First-principles data

crystal & case & method & Bader charge of one O atom 6.3 Å from the defect center [e] \\
\hline
alpha-quartz SiO2 & O vacancy adjacent to the H interstitial, in the q = +1 charge state & r2SCAN & -1.61 \\